DFT results

formula  case  functional  remark  result
amorphous Sc2O3  Sn on Sc's site, mean over sites  r2SCAN meta-GGA  the same calculation in HSE06 failed its lab check; a learned potential made the glass  (+1/0) level relative to the valence band maximum 3.42 eV; (0/-1) level relative to the valence band maximum 2.42 eV; (+1/-1) level relative to the valence band maximum 2.92 eV
amorphous Ge0.25Si0.18Te0.39S0.18  -  r2SCAN meta-GGA  a learned potential made the glass  static k value 14.071